{"formula": "cubic BaSnO3", "sg": "Pm-3m", "xc": "MACE-MPA-0 (machine-learned potential)", "arithmetic mean of the Voigt and Reuss shear moduli [GPa]": 83.01, "E_VRH [GPa]": 206.1, "second-order elastic constant C11 [GPa]": 246.7, "second-order elastic constant C12 [GPa]": 76.04, "second-order elastic constant C44 [GPa]": 81.51, "experiment": "shear modulus = 99.9 GPa (cubic, ceramic, 298 K, about 95% dense), Young's modulus = 244 GPa (cubic, ceramic)"}
{"formula": "CuZnO2", "sg": "Pmma, orthorhombic", "case": "neutral zinc monovacancy (V_Zn), 32-site supercell, all Δμ = 0 relative to the elemental phases", "xc": "DFT (PBEsol)", "remark": "doubtful", "E_f [eV]": 1.71}
{"formula": "InGaZnO4(11-20)", "sg": "R3m, rhombohedral", "case": "4.9 Å thick", "xc": "DFT (r2SCAN)", "E_vac − E_VBM [eV]": 5.94}
{"formula": "Be2GaTi3(10-10)", "sg": "P-3m1, trigonal", "case": "14.6 Å thick", "xc": "DFT (PBE)", "electronic density of states near the Fermi level (within about 0.2 eV) [states/eV per atom]": 0.988}
{"formula": "NbW2S6", "sg": "Cm, monoclinic", "case": "two-dimensional (2D) nanosheet, 1L", "xc": "r2SCAN+rVV10", "electronic density of states near the Fermi level (within about 0.2 eV) [states/eV per atom]": 0.335}
{"formula": "Ruddlesden-Popper Sr2TiO4", "sg": "I4/mmm", "case": "V substituting for Ti, 1 in 5", "xc": "DFT (PBEsol)", "lattice parameter along the a axis [angstrom]": 3.874, "c-axis lattice parameter [angstrom]": 12.46, "mean distance between the dopant and its 6 nearest neighbours [angstrom]": 1.917, "per-atom volume change ΔV/V0 [%]": -0.573}
{"formula": "SnSi5(11-20)", "sg": "P3m1, trigonal", "case": "H-capped slab of thickness 7.9 Å", "xc": "HSEsol", "calculated minimum direct band gap [eV]": 1.745}
{"formula": "MgAgSb", "sg": "I-4m2, tetragonal", "case": "neutral hydrogen interstitial (H_i), +1.2% biaxial (001) strain, 24-atom supercell, elemental reference states", "xc": "TPSS", "remark": "doubtful: it includes the strain energy of another functional's geometry", "E_f [eV]": 1.33}
{"formula": "alpha-MgCl2", "sg": "R-3m, rhombohedral", "case": "selenium-for-chlorine substitution (Se_Cl), +2% equibiaxial strain parallel to (0001), Se doping level 12.5%", "xc": "PBE+D3(BJ)", "calculated largest eigenvalue gap in the neighborhood of the Fermi level [eV]": 3.582, "calculated E_LUMO − E_HOMO [eV]": 0.000, "experiment": "undoped MgCl2 (R-3m): band gap = 9.2 eV"}
{"formula": "TiBrCl(100)", "sg": "P4/nmm, tetragonal", "case": "6.9 Å thick", "xc": "hybrid DFT (HSE06)", "calculated energy band gap [eV]": 2.98}
{"formula": "CdS", "sg": "R3m, rhombohedral", "case": "neutral sulfur monovacancy (V_S), (111) biaxial strain ε = -0.75%, 32-atom cell, Cd-rich limit", "xc": "PET-MAD-S 1.6+D3(BJ) (machine-learned potential)", "E_f [eV]": 1.25}
{"formula": "InAlN2(11-20)", "sg": "P3m1, trigonal", "case": "8.3 Å thick", "xc": "DFT (PBE)", "E_vac − E_VBM [eV]": 5.25}
{"formula": "Ta2CS(11-20)", "sg": "R-3m, rhombohedral", "case": "4.9 Å thick", "xc": "DFT (r2SCAN)", "work function φ [eV]": 3.93}
{"formula": "PtTe2", "case": "indium-for-platinum substitution (In_Pt) in a sheet, 8.33% In-doped", "xc": "DFT (PBEsol)", "work function φ [eV]": 4.81}
{"formula": "TaNbC2(11-20)", "sg": "R-3m, rhombohedral", "case": "9.4 Å thick", "xc": "DFT (LDA)", "electronic density of states near the Fermi level (within about 0.2 eV) [states/eV per atom]": 0.417}
{"formula": "BaSrF2Cl2", "sg": "Imma, orthorhombic", "case": "sulfur-for-chlorine substitution (S_Cl) (9-fold site), site fraction 1/8", "xc": "DFT (PBE)", "net spin magnetic moment per cell [Bohr magnetons]": 1, "maximum site-projected spin moment [Bohr magnetons]": 0.498}